| Crystal | Symmetry | Functional | Result |
|---|---|---|---|
| CaAgZn2Al2 | P-3m1 | r2SCAN meta-GGA | ħω_p 6.07 eV; root mean square (RMS) electron velocity on the Fermi surface 9.24 ×10⁵ m/s; λ × ρ0 12.6 ×10⁻¹⁶ Ω m²; minimum plasma frequency 4.63 eV; Drude plasma energy (maximum over directions) 6.67 eV; resistivity–mean free path product along the best axis 10.7 ×10⁻¹⁶ Ω m² |
| BaCuZnP2 | C2/m | r2SCAN meta-GGA | mean Bader charge on barium atoms 1.33 e; mean Bader charge on copper atoms 0.28 e; mean Bader charge on zinc atoms 0.54 e; mean Bader charge on phosphorus atoms -1.07 e |
| YMgPd6 | P4/mmm | r2SCAN meta-GGA | N(EF) 0.85 per eV per atom |
| LaAgAl2Si | Imm2 | r2SCAN meta-GGA | average atomic basin volume of lanthanum from Bader analysis 22.8 Å^3; average atomic basin volume of silver from Bader analysis 23.4 Å^3; average atomic basin volume of aluminum from Bader analysis 14.0 Å^3; average atomic basin volume of silicon from Bader analysis 26.7 Å^3 |
| Sc4Pd3Sn | R-3m | r2SCAN meta-GGA | formation energy per atom -0.84 eV per atom |
| MgScNb2N4 | P2/m | r2SCAN meta-GGA | ħω_p 5.26 eV; root mean square (RMS) electron velocity on the Fermi surface 5.45 ×10⁵ m/s; λ × ρ0 10.5 ×10⁻¹⁶ Ω m²; minimum plasma frequency 3.50 eV; Drude plasma energy (maximum over directions) 5.98 eV; resistivity–mean free path product along the best axis 8.20 ×10⁻¹⁶ Ω m² |
| Pd6Pt2Cu | C2/m | r2SCAN meta-GGA | absorptive part of the interband relative permittivity at 0.5 eV 160; absorptive part of the interband relative permittivity at 0.75 eV 63; absorptive part of the interband relative permittivity at 1 eV 40; absorptive part of the interband relative permittivity at 1.25 eV 30; absorptive part of the interband relative permittivity at 1.5 eV 23; absorptive part of the interband relative permittivity at 2 eV 16 |
| Y2Cu5Ga3 | Ibam | r2SCAN meta-GGA | R at λ = 450 nm 39 %; R at λ = 550 nm 64 %; R at λ = 633 nm 76 %; R at λ = 650 nm 77 % |